Computed values

r2SCAN ΔSCF on HSE06 geometries run on a-Al₂O₃/a-In₃GaZn₂O₈ stack, O atom (bonded to 2 Al at 1.72 to 1.73 Å and 1 In at 2.24 Å; 2.9 Å from the defect's centre; 0.6 Å into the amorphous In3GaZn2O8 from the interface) at an O vacancy (charge 0; 1.2 Å into the amorphous Al2O3 from the interface) in a stack (remark: atoms' shifts narrowly missed their lab check; one small model of the interface) finished: ΔBE (O 1s, same atom, with defect minus without) = -0.19 eV
r2SCAN+rVV10 with HSE06 band edges run on 2H-MoSe₂, K at an interstitial site (remark: a lower state may be missing) finished: highest stable defect charge state = 1 e, lowest value of q among the stable charge states = 0.00 e
G0W0@ωB97X-D3(BJ)//ωB97X-D3(BJ) run on gaseous WCl5(NHtBu), name: (tert-butylamido)pentachlorotungsten (remark: not checked against measurements) finished: electron binding energy of occupied level 13, numbered downward from the highest with degenerate levels taken together = 14.3 eV, electron binding energy of occupied level 14, numbered downward from the highest with degenerate levels taken together = 14.3 eV, electron binding energy of occupied level 15, numbered downward from the highest with degenerate levels taken together = 14.6 eV, electron binding energy of occupied level 16, numbered downward from the highest with degenerate levels taken together = 14.9 eV, electron binding energy of occupied level 17, numbered downward from the highest with degenerate levels taken together = 15.4 eV, electron binding energy of occupied level 18, numbered downward from the highest with degenerate levels taken together = 16.0 eV
r2SCAN+rVV10 on rev-vdW-DF2 geometries run on clean Ta(110), ordered monolayer of the phosphonic acid C8H19O3P (R-PO(OH)2 → RPO3* + H2, R = octyl), 4.35 molecules/nm², 1 per cell (remark: this kind of calculation missed its lab check; such changes were mostly too negative) finished: work function change upon coating = -2.38 eV